Computed values

| compound | space group | system | method | remark | result |
|---|---|---|---|---|---|
| Ba2 Nb2 O7 | Cmc2$_1$, No. 36 | - | r2SCAN | - | maximum phonon frequency 878 cm^-1; highest zone-center longitudinal optical phonon frequency 874 cm^-1; mean phonon frequency 321 cm^-1; first-moment Debye temperature 617 K; width of the largest phonon bandgap 24 cm^-1; zero-point energy (ZPE) 59.8 meV atom⁻¹ |
| Cr1 Mg2 N4 Sr1 | Pmn2$_1$, No. 31 | electrons in the conduction band | HSE06 + SOC | - | 900 K Seebeck coefficient when doped to 1e+18 carriers per cubic centimeter -837 μV/K; 900 K Seebeck coefficient when doped to 1e+19 carriers per cubic centimeter -638 μV/K; 900 K Seebeck coefficient when doped to 1e+20 carriers per cubic centimeter -440 μV/K; 900 K Seebeck coefficient when doped to 1e+21 carriers per cubic centimeter -243 μV/K |
| Cs2PtCl4 | P4/mmm | - | r2SCAN+rVV10 and r2SCAN | - | electron Fröhlich coupling constant 5.93; averaged LO-phonon energy E$_{LO}$ 13 meV |
| As1 Fe1 Se1 | P2$_1$/c, No. 14 | free holes | r2SCAN + SOC | The undoped crystal's own electrons and holes change the coefficient by 10 μV/K or more up to 10¹⁹ per cm³ at 600 K and up to 10²⁰ at 900 K, and the second set's often at heavier doping and lower temperature too. Those values, of which some even have their sign reversed, hang on the gap, and on giving electrons and holes the same relaxation time. r2SCAN usually makes a gap too narrow | 900 K Seebeck coefficient when doped to 1e+18 carriers per cubic centimeter -84 μV/K; 900 K Seebeck coefficient when doped to 1e+19 carriers per cubic centimeter -28 μV/K; 900 K Seebeck coefficient when doped to 1e+20 carriers per cubic centimeter 296 μV/K; 900 K Seebeck coefficient when doped to 1e+21 carriers per cubic centimeter 233 μV/K |